Within r2SCAN, interstitial S in TaMoC (space group C2/m) (remark: with the framework broken) is found to have a binding energy of one added S atom of -2.60 eV.

Au2TlBi2 (space group C2/m) was studied in r2SCAN+rVV10, where its density equals 12.56 g/cm³, its energy above competing phases equals 6 meV/atom, its cohesive energy equals 3.03 eV/atom and its states at Fermi level equals 0.25 per eV per atom.

Within r2SCAN, from the elastic constants, LiRu$_2$B$_2$ (space group P4/mbm, No. 127) is found to have a longitudinal sound speed of a polycrystal of 7.40 km/s, a shear sound speed of a polycrystal of 4.20 km/s and a Debye temperature from the elastic constants of 648 K.

HoNiBi (space group F-43m, No. 216) was studied in HSE06 (remark: 4f levels left out), where its theoretical least direct gap equals 1.10 eV and its theoretical band gap with spin-orbit coupling equals 0.24 eV.

A nitrogen substitutional on oxygen (N$_{\mathrm{O}}$) in Te$_2$O$_5$ (space group P2$_1$, No. 4) was studied in the study of a defect (r2SCAN, against HSE06's band edges), where its defect's formation energy in mid-gap, under the growth that favours it equals 4.15 eV.

ZrSnO$_4$ (space group P2/c, No. 13) was studied in r2SCAN, where its density equals 6.21 g/cm³, its energy above competing phases equals 40 meV/atom and its cohesive energy equals 6.15 eV/atom.

The (001) face of Y$_4$ZrN$_5$ (space group I4/m, No. 87) was studied in RPBE (remark: on (001), N next to Y, H to N and Y), where its barrier to splitting gaseous NH3 in RPBE equals 0.12 eV, its barrier to splitting adsorbed NH3 in RPBE equals 0.53 eV and its transition-state energy for splitting NH3 in RPBE equals 0.116 eV.

Within r2SCAN, TaSe (space group P-6m2, No. 187) is found to have a volume of 18 Å³ per atom.

Within r2SCAN, the (010) face of Ta$_3$SnC (space group Cmcm, No. 63) (remark: on (010), next to Ta) is found to have a barrier to splitting adsorbed NH3 in r2SCAN of 0.60 eV, an energy of NH3's fragments side by side in r2SCAN of -2.29 eV and a transition-state energy for splitting NH3 in r2SCAN of -0.488 eV.

Within r2SCAN+rVV10, Cu$_2$InBSe$_4$ (space group I-4, No. 82) is found to have a volume of 20 Å³ per atom.

A neutral selenium-site vacancy (V$_{\mathrm{Se}}$) in CsSnTeSe$_2$ (space group P-1, No. 2) (μ_Se at the Se-rich limit) was studied in r2SCAN+rVV10, where its defect formation energy equals 1.0 eV.

The (311) surface of Sc2Ir5BeB2 (space group P4/mbm) was studied in r2SCAN, where its work function equals 4.5 eV.